Calculated properties

Task: estimate the scalar-relativistic r2SCAN result for an isolated pair of neutral Sn and I atoms (lowest electronic state found, spin-unrestricted).
Answer: difference between the numbers of majority- and minority-spin electrons at 0.35 Å 1, difference between the numbers of majority- and minority-spin electrons at 0.4 Å 1, difference between the numbers of majority- and minority-spin electrons at 0.45 Å 1, difference between the numbers of majority- and minority-spin electrons at 0.5 Å 1, difference between the numbers of majority- and minority-spin electrons at 0.7 Å 5 and difference between the numbers of majority- and minority-spin electrons at 0.8 Å 3

Q: What does scalar-relativistic r2SCAN give for an isolated system of one neutral calcium atom and one neutral hafnium atom (lowest-lying state found, unrestricted orbitals)?
A: The difference between the numbers of majority- and minority-spin electrons at 1.3 Å is 4, the difference between the numbers of majority- and minority-spin electrons at 1.4 Å is 4, the difference between the numbers of majority- and minority-spin electrons at 1.5 Å is 4, the difference between the numbers of majority- and minority-spin electrons at 1.6 Å is 4, the difference between the numbers of majority- and minority-spin electrons at 1.8 Å is 4 and the difference between the numbers of majority- and minority-spin electrons at 2 Å is 4.

Task: estimate the scalar-relativistic LDA result for an isolated system of one neutral nitrogen atom and one neutral oxygen atom (lowest-lying state found, unrestricted orbitals) (remark: unlike r2SCAN's).
Answer: difference between the numbers of majority- and minority-spin electrons at 0.15 Å 1

Task: estimate the scalar-relativistic CCSD(T) result for an isolated system of one neutral lithium atom and one neutral silicon atom (lowest-lying state found, unrestricted orbitals) (remark: unlike r2SCAN's).
Answer: difference between the numbers of majority- and minority-spin electrons at 1.4 Å 1